DFT results

When triclinic Mg7MoO4(O2)6 (P1, No. 1) is calculated with HSE06 hybrid DFT, the computed Eg is 1.64 eV.
We ran r2SCAN meta-GGA on CaZn7Sn8As16 (I-4) and found that its modulus of rigidity is 28 GPa and its Young modulus is 72 GPa.
When orthorhombic CaVO3 (Pnma, No. 62) (bands: r2scan) is calculated with r2SCAN meta-GGA, the frontier d-electron bandwidth W is 2.27 eV, the maximum hopping amplitude t_max of the frontier d bands is 0.267 eV and the frontier d-level spread is 0.25 eV.
When cubic La3Ni6Si2 (Im-3m, No. 229) is calculated with r2SCAN meta-GGA, the computed Eg is 0.00 eV.
We ran the study of doping limits (r2SCAN, against HSE06's band edges) on tetragonal Cu2BeGeSe4 (I-42m, No. 121) and found that its upper limit of the Fermi level under n-type doping, measured down from the CBM is 0.40 eV and its Fermi-level limit for hole doping, measured upward from the top of the valence band is -0.10 eV.
We ran an optimally tuned hybrid (PBE-based, with a spin-orbit correction) on KAgO (I4/mmm) and found that its computed band gap indirectness (E_dir − Eg) from the optimally tuned hybrid is 0.00 eV.
When neutral V_O in MgAlCrO4 spinel (Imma, No. 74) (O-rich conditions) is calculated with r2SCAN meta-GGA, the E_form is 5.99 eV.
We ran HSE06 hybrid DFT on monoclinic Ag2HgGeTe3S (Cm, No. 8) and found that its HSE06 hole complexity factor is 1.2, its mh* in the lightest direction (HSE06) is 0.20 m_0, its largest principal hole effective mass (HSE06) is 0.99 m_0, its HSE06 minimum direct VB1–VB2 splitting near the VBM is 0.13 eV, its assured hole Fermi surface complexity factor (HSE06) is 1.2 and its assured valence-band density of states effective mass at the HSE06 level is 0.34 m_0.
We ran r2SCAN meta-GGA on monoclinic Sc5HfN6 (C2/m, No. 12) and found that its modulus of rigidity is 178 GPa and its Young modulus is 422 GPa.
We ran r2SCAN meta-GGA on CaY3Ti4O12 (Pm) and found that its formation energy is -3.52 eV per atom.
We ran r2SCAN meta-GGA on triclinic FeCu3Si8P12 (P1, No. 1) and found that its modulus of rigidity is 64 GPa and its Young modulus is 159 GPa.
When monoclinic LaNd3Ga4O12 (Pm, No. 6) is calculated with HSE06 hybrid DFT (remark: 4f levels left out), the computed band-gap energy (incl. SOC) is 5.54 eV.
When Hg6Tl2Te (C2/c) is calculated with r2SCAN+rVV10, the volume per atom is 28.5 Å³/atom.
When tetragonal Zr2GeAsTe2 (P-4m2, No. 115) is calculated with r2SCAN+rVV10, the modulus of rigidity is 36 GPa and the Young modulus is 86 GPa.
We ran r2SCAN+rVV10 on trigonal Pb2CdBr6 (P-3, No. 147) and found that its formation energy is -1.02 eV per atom.
We ran r2SCAN meta-GGA on Au4Tl3Sn4 (Immm) and found that its net magnetic moment μ is 0.00 μ_B/atom.
When tetragonal Fe5SiB2 (001) (I4/mcm, No. 140) (sites: 1) is calculated with RPA, on RPBE's structures, the ΔE_H* (RPA) is -0.49 eV.
When tetragonal Hf5MnZn4 (P4/mmm, No. 123) is calculated with r2SCAN meta-GGA, the computed Eg is 0.00 eV.
When the (010) surface of Cs2SiS3 (C2/m) is calculated with r2SCAN meta-GGA, the specific surface energy is 0.18 J m⁻².
We ran r2SCAN meta-GGA on tetragonal Mg3Rh4As (I4/mmm, No. 139) and found that its net magnetic moment μ is 0.00 μ_B/atom.
We ran r2SCAN meta-GGA on orthorhombic TiV2GeN (130) (Cmcm, No. 63) and found that its specific surface energy is 1.46 J m⁻².
When tetragonal Zn2TeSe (I-42d, No. 122) is calculated with r2SCAN+rVV10, the computed minimum direct energy gap is 1.77 eV. Experimentally, ZnSe0.5Te0.5 (alloy, F-43m) has a band gap of 2.12 eV.
When Bi2TiO5 (Cmc21) is calculated with r2SCAN+rVV10, the formation energy is -2.12 eV per atom.
When triclinic CaZrGeO5 (P-1, No. 2) is calculated with r2SCAN meta-GGA, the calculated density is 4.43 g/cm3, the decomposition energy (negative if stable) is 13 meV atom⁻¹ and the E_coh per atom is 6.18 eV per atom.